Simulation summary

Compound; Symmetry; Case; Theory; Remark; Result; measured
sinoite (disilicon dinitride oxide); -; point defect P_N; DD-RSH-CAM; -; "distance from the P atom to its nearest neighbour, N (charge +2) 1.94 Å; displacement of the P atom from the lattice site (charge +2) 1.39 Å; distance from the P atom to its nearest neighbour, Si (charge +1) 2.12 Å; displacement of the P atom from the lattice site (charge +1) 0.57 Å; distance from the P atom to its nearest neighbour, Si (charge 0) 2.11 Å; displacement of the P atom from the lattice site (charge 0) 0.93 Å"; -
OH-terminated α-cristobalite SiO2(101), 4.9 single SiOH/nm²; -; "reaction O-Hf(OMe)3* → O-HfH(OMe)2* + H2C=O (β-hydride elimination; following O-H* + Hf(OMe)4 → O-Hf(OMe)3* + MeOH; the grafted Hf is bonded to one O and one OH of the surface), cell cross-section 1.63 nm² parallel to the surface"; ωB97M-V//r2SCAN+rVV10; "not checked against measurements; the saddle may be that of another motion"; "activation barrier 2.39 eV; reverse barrier (from the adsorbed products) 0.16 eV; overall barrier (largest rise from any state to a later one, desorption included) 2.98 eV"; -
Cu(hfac)(vtms) adsorbed on Al-terminated θ-CuAl2(001); -; hfac: hexafluoroacetylacetonate, vtms: vinyltrimethylsilane, SiC5H12; optB88-vdW//rev-vdW-DF2; the same calculation in rev-vdW-DF2 missed its lab check; "adsorption energy (negative if bound) -3.68 eV; formation energy (against Cu(s), CH4(g), SiH4(g), H2O(g), HF(g) and H2(g)) 8.87 eV"; -
the gas-phase dissociative ionization e⁻ + nBuNH2 → nPr + CH2NH2⁺ + 2 e⁻; -; parent molecule: butylamine; r2SCAN-D4//ωB97X-D3(BJ); -; thermochemical threshold energy at 0 K 9.51 eV; -
Mo (110), bare; -; "reaction [C5H7O2]* + Mo(NtBu)2(NMe2)2 → NMe2* + [C5H7O2]Mo(NtBu)2(NMe2)* (Mo(NtBu)2(NMe2)2 = bis(tert-butylimido)bis(dimethylamido)molybdenum) at a full inhibitor layer of acetylacetone (enol) (bound by Hacac → C5H7O2* + ½ H2; 3.3 per nm²), less one molecule per cell,, cell footprint 1.54 nm²"; rev-vdW-DF2//r2SCAN+rVV10; "not checked against measurements; from a constrained structure, not a true saddle"; "transition-state energy (relative to the separated reactants) 1.44 eV; activation barrier (from the adsorbed state) 2.22 eV"; -
Ru(0001), with a quarter layer of O in hcp hollows (2×2); -; band of the antisymmetric Ru-O stretch of O bonded to three Ru (8 modes per cell), cell covering 1.0 square nanometres; r2SCAN+rVV10; such values missed their lab check in r2SCAN+rVV10; harmonic wavenumber (intensity-weighted mean) 419 cm-1; -
gas-phase reaction Si(nPr)(OMe)3 + HF → Si(nPr)F(OMe)2 + MeOH; -; -; CCSD(T)//PBE0-D3(BJ); "not checked against measurements; the barrier from the reactants' complex may be much higher"; activation enthalpy at 298 K (one step, from separated reactants) 55.5 kJ/mol; -
c-elemental silicon; -; point defect Co_Si, total magnetic moment 2 μB for q = -1 and 3 μB for q = -2; HISS; such values missed their lab check; "emission width at 0 K (electron capture at charge -1) 0.13 eV; emission width at 0 K (hole capture at charge -2) 0.13 eV"; -
LuIrSn; P-62m; -; r2SCAN; -; "lattice constant a 7.462 Å; lattice constant c 3.772 Å"; a = 7.45, c = 3.75 Å (Fe2P type)
monoclinic hafnium zirconate; Pc; (V_O–V_Zr) defect complex, polar orthorhombic phase, Hf and Zr in alternate (001) planes, charge -3, spin 1/2, on the O site with 1 Hf and 2 Zr at a mean 2.11 Å, about C1 symmetry, nucleus: Zr with 6 O at 2.00 to 2.28 Å, with the most spin; DD-PBE0 on HSE06 geometries; "the isotropic part is numerically unsure by about 3 MHz; the isotropic part lacks core polarization"; isotropic ⁹¹Zr hyperfine coupling a -75.3 MHz; -
bare W(110); -; "reaction Mo(PhEt)2 → C16H19Mo* + H* (by C-H scission; Mo(PhEt)2 = bis(ethylbenzene)molybdenum) at a full inhibitor layer of butylphosphonic acid (bound by BuPO3H2 → PC4H10O3* + ½ H2; 5.4 per nm²), 1.48 nm² cell, gas at 10 Pa"; transition-state theory on optB88-vdW//r2SCAN+rVV10; "not checked against measurements; from a constrained structure, not a true saddle; with estimated vibrations"; log10 of the rate constant of the reaction from the adsorbed state in s⁻¹ (250 °C) -56.5; -
tetragonal (P42/nmc) Hf0.5Zr0.5O2 with Y on 6.25% of the cation sites, Gd on 6.25% of the cation sites and compensating vacancies on 3.12% of the O sites; -; stress-free, one quasi-random Hf14Zr14Y2Gd2O62 cell; HSE06; "the same calculation in r2SCAN+rVV10 missed its lab check; the tetragonal cell is distorted, and is tetragonal only on average; nearer to cubic than to tetragonal"; "mean static permittivity (at fixed strain) 29.5; lowest principal static permittivity (at fixed strain) 25.7; middle principal static permittivity (at fixed strain) 29.7; highest principal static permittivity (at fixed strain) 33.0"; -
free pair of neutral helium and niobium atoms; -; lowest state found, φ defined by V(r) = (Z_1Z_2e²/4πε_0r)φ(r); scalar-relativistic r2SCAN; not checked against measurements; "screening function (1.3 Å apart) 0.00549; screening function (1.4 Å apart) 0.00357; screening function (1.5 Å apart) 0.00225; screening function (1.6 Å apart) 0.00137; screening function (1.8 Å apart) 0.000475; screening function (2 Å apart) 0.000176"; -
clean (110) surface of RuAl; -; "surface Ru atom (bonded to 6 Al and 4 Ru, and to Ti of the adsorbate; 0.1 Å below the adsorbate-free surface's top heavy atom) beside intact adsorbed Ti(OMe)4, at a coverage of 1.00/nm²"; PBEsol ΔSCF on r2SCAN+rVV10 geometries; "its lab check passed, but had no case like this; its calibration, in a metal, may not carry over"; core-level Ru 3d5/2 binding energy (from the Fermi level, calibrated to one measured line) 278.81 eV; -
rhombohedral Ni3Pb2S2; R-3m; r2SCAN lattice parameters and atomic positions; HSE06 + Boltzmann transport with a constant mean free path; not checked against measurements; "transverse orbital magnetoresistance Δρ/ρ (averaged over three axes, with field times mean free path at 100 T nm) 2.2 %; transverse orbital magnetoresistance Δρ/ρ (averaged over three axes, with field times mean free path at 1000 T nm) 73 %; longitudinal orbital magnetoresistance Δρ/ρ (averaged over three axes, with field times mean free path at 100 T nm) 1.0 %; longitudinal orbital magnetoresistance Δρ/ρ (averaged over three axes, with field times mean free path at 1000 T nm) 22 %"; -
B4 zinc monoxide; -; (V_Zn–H_i) defect complex, charge 0, spin 1/2, about C1 symmetry, nucleus: H with 1 O at 0.98 Å, part of the defect, 2.83 Å from the atom with the most spin; HSE06; -; "isotropic ¹H hyperfine coupling a 0.09 MHz; axial ¹H hyperfine coupling b (A∥ = a + 2b) 3.22 MHz; net spin on the atom (in its Voronoi cell) 0.000 electrons"; -